Simulation summary

lithium iron nitride (LiFeN) (space group Pmn2₁, #31) | PBEsol+DMFT | max. long-lived d moment (PM state): 0.734 μ_B | largest equal-time local magnetic moment of any d shell: 2.000 μ_B | quasiparticle mass enhancement 1/Z: 1.874
W4Ni9 (space group R-3m) | PBEsol+DMFT | max. long-lived d moment (PM state): 0.150 μ_B | largest equal-time local magnetic moment of any d shell: 1.057 μ_B
Heusler FeCo2Ge (space group Fm-3m), Ni substituting for Fe, 25% Ni | PBEsol+DMFT | max. long-lived d moment (PM state): 2.577 μ_B | largest equal-time local magnetic moment of any d shell: 2.767 μ_B
tantalum chromium carbide (Ta₄Cr₃C₇) (space group R3, #146), fluorine on the carbon site (site 3 of 3), x_F = 7.14% | PBEsol+DMFT | max. long-lived d moment (PM state): 1.685 μ_B | largest equal-time local magnetic moment of any d shell: 2.439 μ_B
Co-Pt-Ni compound Co₂PtNi₂, (001)-cut slab, approximately 8 Å in thickness, {110}-oriented in the parent tetragonal frame, palladium in place of the outermost cobalt | PBEsol+DMFT | max. long-lived d moment (PM state): 1.279 μ_B | largest equal-time local magnetic moment of any d shell: 1.774 μ_B | quasiparticle mass enhancement 1/Z: 2.543
palladium zinc selenide (Pd₅ZnSe) (space group P4/mmm, #123) | PBEsol+DMFT | max. long-lived d moment (PM state): 0.024 μ_B | largest equal-time local magnetic moment of any d shell: 0.674 μ_B
zirconium titanium niobium nitride (ZrTiNbN₃) (space group C2/c, #15) | PBEsol+DMFT | max. long-lived d moment (PM state): 0.126 μ_B | largest equal-time local magnetic moment of any d shell: 1.608 μ_B | quasiparticle mass enhancement 1/Z: 1.141
2H-CuAlO2 (space group P63/mmc), Mn substituting for Cu, 1 in 8 | PBEsol+DMFT | max. long-lived d moment (PM state): 4.315 μ_B | largest equal-time local magnetic moment of any d shell: 4.388 μ_B